Computed values

[r2SCAN meta-GGA] In2GaAlP3Sb (space group Cm), -1% biaxial strain in the (001) plane: energy relative to the unstrained cell = 1.628 meV/atom, mean in-plane stress, positive in tension = -1.057 GPa
[DFT (PBEsol)] rhombohedral PbSnSSe (space group R-3m), -3% (0001) biaxial strain, out-of-plane dimension fixed: energy relative to the unstrained cell = 19.67 meV/atom, mean in-plane stress, positive in tension = -4.304 GPa
[HSE12] tetragonal Pt5Au (space group P4/mmm), -2.4% (001) biaxial strain (remark: doubtful): energy relative to the unstrained cell = 7.199 meV/atom
[r2SCAN+rVV10] rhombohedral Ga2Al2BAs5 (space group R3m), +1.5% (10-10) biaxial strain, out-of-plane dimension fixed: energy relative to the unstrained cell = 5.807 meV/atom, mean in-plane stress, positive in tension = 2.870 GPa